Task: estimate the BEEF-vdW on rev-vdW-DF2 geometries result for an ordered monolayer of the carboxylic acid C12H24O2 (R-COOH → RCOO* + H*, R = undecyl, H* on a surface anion) on clean AlN(10-10) surface (4.32 molecules per nm², 2 per cell) (remark: this kind of calculation missed its lab check; such changes were mostly too negative).
Answer: surface-dipole contribution to the work function change on coating (vacuum-level step, no band bending) -0.44 eV